Computed values

crystal & space group & theory & remark & energy of mixing from AgTeF6 and AgTeCl6 in the Fm-3m structure [meV/atom] \\
\hline
tetragonal AgTeCl5F & I4mm & PET-MAD-S 1.6 (machine-learned potential) & doubtful: the cell and its end members may not have kept one structure & 8.285 \\